We ran hybrid DFT (HSE06) on LiLuN4O12 [P1, no. 1] and found that its energy of formation is -0.9 eV/atom.
When NbNi3Se5 (niobium nickel selenide) [Cm, no. 8] is calculated with r2SCAN+rVV10, the energy of formation is -0.6 eV/atom.